Simulation summary

formula  symmetry  method  remark  result
orthorhombic CaZrO3  No. 62  PBEsol  -  calculated band-gap energy 4.01 eV
intermetallic Mn6CoNi3  No. 99  PBEsol  doubtful  V/N 10.4 Å³ per atom